DFT results

According to r²SCAN+rVV10, the reaction O-H* + Ru(tmm)(CO)3 → O-Ru(CO)3(tmm·H)* (Ru(tmm)(CO)3 = tricarbonyl(trimethylenemethane)ruthenium) on disordered RuO₂ on Ru(0001) with an OH density of 3.8 nm⁻² (ruthenium native-oxide model) (1.57 nm² supercell) (remark: this method missed its lab check on barriers; a lower path may exist; one patch of a glass that a learned potential made) has a ΔE‡ relative to the separated reactants of -0.09 eV.
According to rev-vdW-DF2//r²SCAN+rVV10, the reaction O-H* + Ru(tmm)(CO)3 → O-Ru(CO)3(tmm·H)* (Ru(tmm)(CO)3 = tricarbonyl(trimethylenemethane)ruthenium) at a full inhibitor layer of 3-hexyne (bound by hexyne + H* → C6H11*; 2.5 per nm²) on a-HfO₂ slab with 6.7 surface OH per nm² (1.19 nm² supercell) (remark: not checked against measurements; one patch of a glass that a learned potential made) has a ΔE‡ relative to the separated reactants of 2.27 eV, an energy barrier with respect to the adsorbed state of 2.83 eV, a ΔETS = ETS(with inhibitor) − ETS(without inhibitor), best site on each surface of 1.74 eV and a reaction energy from the separated reactants to the adsorbed products of 1.12 eV.
According to rev-vdW-DF2//r²SCAN+rVV10, the reaction [C2H3O2]* + AlMe2(OiPr) → Me* + [C2H3O2]AlMe(OiPr) (AlMe2(OiPr) = isopropoxodimethylaluminium) at a full inhibitor layer of acetic acid (bound by AcOH + OH* → C2H3O2* + H2O; 3.4 per nm²), less one molecule per cell, on a-SiO₂ slab with 4.1 surface OH per nm² (1.45 nm² supercell) (remark: not checked against measurements; a higher saddle may lie on the way; an unconfirmed saddle; one patch of a glass that a learned potential made; the slab has a lower form) has a ΔE‡ relative to the separated reactants of 0.30 eV and an energy barrier with respect to the adsorbed state of 1.55 eV.
At the RPBE//r²SCAN+rVV10 level, the reaction Ru(tmm)(CO)3 → C7H5O3Ru* + H* (by C-H scission; Ru(tmm)(CO)3 = tricarbonyl(trimethylenemethane)ruthenium) on Ir (111), bare (1.02 nm² supercell) (remark: r2SCAN+rVV10 missed its lab check on barriers) shows a ΔE‡ relative to the separated reactants of 0.01 eV.